Crystal; Space group; Case; Method; Remark; CBM effective mass [m_e]
C₆H₈As₂; #14; under 8 GPa; HLE17; -; 0.71
HgTl₂PbBr₄; #12; (100) biaxial strain, ε = -1.5%; DFT (r2SCAN); -; 0.34
CuAg₃Hg₂Si₂S₈; #1; under 1 GPa; AM05; -; 0.19
SnPt₃S₈; #12; +2.4% (100) biaxial strain, out-of-plane dimension fixed; r²SCAN+rVV10; doubtful; 0.44
Li₂CaPbCl₆; #146; -; r²SCAN+D3(BJ); -; 1.16
CsLiTeBr4Cl2; C2; at 2 GPa; hybrid DFT (HSE06); -; 0.98
rock-salt AlN; -; -0.75% axial strain in the [001] direction; DFT (r2SCAN); -; 0.40
SrBi2TiO6; R3; -; DFT (PBEsol); -; 1.66
C₇H₄I₂Se; #11; -; HSE06+D3(BJ); -; 1.55
FrKMnF₅; #47; +3.6% [001]/[100] shear strain; DFT (PBEsol); doubtful; 8.59
ordered Zr₀.₇₅Hf₀.₂₅O₂; #25; +4.5% [100]/[010] shear strain; DFT (PBEsol); -; 0.76
SrPtO₃; #194; -; vdW-DF3-opt1; -; 0.85